We ran r2SCAN on 4Hb-TaS2 (-2.25% equibiaxial strain in (11-20)) and found that its calculated band gap is 0.0 eV. When RbScSnBr6 (P312) is calculated with PBEsol, the bulk modulus is 12 GPa. When Cs2PbCl2At2 (I4/mmm) (+1% [110] uniaxial strain) is calculated with HSE06, the calculated smallest direct gap is 3.074 eV. We ran PBEsol on Mg3RuGa3Ge2 (P-62m) and found that its bulk modulus is 76 GPa. When Cd6S2Te3Se (P1) (at the lattice parameters of Hg6S2Te3Se) is calculated with SCAN, the calculated smallest direct gap is 0.835 eV. When SrCdO2 (R-3m) is calculated with PBEsol, the lowest optical phonon at the zone centre (negative if imaginary) is 96.74 cm⁻¹, the mean electronic relative permittivity is 4.897, the long-wavelength refractive index (mean over directions) is 2.213 and the birefringence (extraordinary less ordinary index) is -0.080. When Ag2CoSiO4 (I-42m) is calculated with SevenNet-0 (machine-learned potential), the elastic constant C44 is 15.81 GPa, the Poisson's ratio (Hill average) is 0.410, the longitudinal speed of sound in a polycrystal is 4.826 km/s, the transverse speed of sound in a polycrystal is 1.886 km/s and the elastic Debye temperature is 267.9 K. When L12 CrNi3 (Pm-3m) is calculated with HSE06, the density of states within about 0.4 eV of the Fermi level is 0.626 states/eV per atom, the spin polarisation near the Fermi level is 12.36 % and the largest spin moment on one atom is 3.216 μB.